Formula  Space group  Theory  Remark  Average DOS within approximately ±0.2 eV of the Fermi level [states/eV per atom]
Al1 Ga1 N1 P1  Pmm2, No. 25  GGA-PBE  doubtful  0.036